With GGA-PBEsol, we obtain for P substituting for Si at the Σ9 (221)[1-10] symmetric tilt grain boundary in fluorite CoSi2 (one solute atom per 1.27 nm²) (remark: not checked against measurements) a ΔE_seg for the lowest-energy segregation site, bulk CoSi2 substitutional reference (negative = attractive) of -0.30 eV.